Crystal, Symmetry, System, Theory, Remark, Result
AlZr6O(11-20) surface, R-3, 8.4 Å film, r²SCAN, -, γ_surf 2.03 J m⁻²
ZrScS, P4/nmm, -, AM05, doubtful: it includes the strain energy of another functional's geometry, formation energy from the elements -1.24 eV/atom
TiZr4Hf3N8, R-3m, "B_N (next to 3 Hf and 3 Zr), 1 in 16", r2SCAN+SOC, doubtful: it includes the strain energy of another functional's geometry, substitutional energy 2.37 eV
MnSbTe(001) surface, P2_1/c, 5.9 Å film, PBEsol+SOC, -, γ_surf 0.46 J m⁻²